Calculated properties

[transition-state theory on rev-vdW-DF2//r2SCAN+rVV10 (no better than guessing on published processes)] clean Pt(111) compared with amorphous SiO2 with an OH density of 4.1 nm⁻², initial uptake of bis(cyclopentadienyl)dihydridomolybdenum with no inhibitor, 10 Pa precursor partial pressure (remark: this method missed its lab check on sticking probabilities; first steps on ideal surfaces, not a film's selectivity; one patch of a glass that a learned potential made; the limits are for a further step that takes 1 s or no time; the slab has a lower form; this approach missed its lab check on selectivity; uptake on Pt(111) may be too high; uptake on SiO2 may be too high): lower limit of log10 of the uptake rate on Pt(111) over that on SiO2 (150 °C) = 4.5, lower limit of log10 of the uptake rate on Pt(111) over that on SiO2 (250 °C) = 4.5, upper limit of log10 of the uptake rate on Pt(111) over that on SiO2 (150 °C) = 7.5, upper limit of log10 of the uptake rate on Pt(111) over that on SiO2 (250 °C) = 6.9